Crystal & Space group & Theory & Volume [Å3/atom] \\
\hline
Ti3NbZn4 & #47 & DFT (r2SCAN) & 15.4 \\